tetragonal YInAlSb3 (I4mm) by PET-OMAD-S (machine-learned potential) → lowest optical phonon at the zone centre (negative if imaginary) -45.65 cm⁻¹
ottemannite Sn2S3, (010) in-plane biaxial strain of +3%, no out-of-plane cell relaxation by rVV10 → lowest optical phonon at the zone centre (negative if imaginary) 23.67 cm⁻¹
orthorhombic SnTiN2 (Ima2) by PET-OMAD-S (machine-learned potential) → lowest optical phonon at the zone centre (negative if imaginary) 85.02 cm⁻¹
CdI2-type HfS2 by PBE+D3(BJ) → lowest optical phonon at the zone centre (negative if imaginary) 156.8 cm⁻¹
BaHfSe2 (R3m) by MACE-MPA-0 (machine-learned potential) → lowest optical phonon at the zone centre (negative if imaginary) 34.90 cm⁻¹
rhombohedral ScSbSe2Te (R3m) by PET-OMat-S+D3(BJ) (machine-learned potential) → lowest optical phonon at the zone centre (negative if imaginary) 53.80 cm⁻¹
CuPt-ordered Ga0.5Al0.5As (R3m), +1.5% uniaxial deformation along [0001], cell otherwise fixed by GGA-PBEsol → lowest optical phonon at the zone centre (negative if imaginary) 65.01 cm⁻¹
monoclinic Fe6ZnGe (P2/m) by MACE-MPA-0 (machine-learned potential) → lowest optical phonon at the zone centre (negative if imaginary) -32.51 cm⁻¹
Cs2SnBr6 (Fm-3m) by r2SCAN+SOC → lowest optical phonon at the zone centre (negative if imaginary) 33.03 cm⁻¹
GeSi4C5 (P3m1) by GFN1-xTB (tight binding) → lowest optical phonon at the zone centre (negative if imaginary) 117.0 cm⁻¹
hexagonal ZrWGe2 (P-6m2) by PET-OMat-S (machine-learned potential) → lowest optical phonon at the zone centre (negative if imaginary) 122.1 cm⁻¹
SnGe2Te3 (P3m1) by GGA-PBE → lowest optical phonon at the zone centre (negative if imaginary) 47.14 cm⁻¹